Calculated properties

crystal	symmetry	system	method	result
Ag3TaTe4	P-43m	-	r²SCAN+rVV10	calculated E$_g$ (direct) 1.81 eV; calculated energy gap including spin-orbit interaction 1.31 eV
MgZnSi$_2$As$_4$	I$\bar{4}$	temperature: 600 K	DFT (r2SCAN)	phonon frequency below which 50% of the heat is carried for a grain size of 100 nm 61 cm-1; phonon frequency below which 90% of the heat is carried for a grain size of 100 nm 145 cm-1